compound, case, method, remark, vacuum-level shift upon adsorption (vs. the adsorbate-free surface) [eV]
bare AlN(10-10) surface, "reacted AlCl3 (split into AlCl2 (on Al and N) and Cl (on Al)), coverage 1.08 × 10¹⁴ cm⁻²", r2SCAN on r2SCAN+rVV10 geometries, other products may be lower, 0.44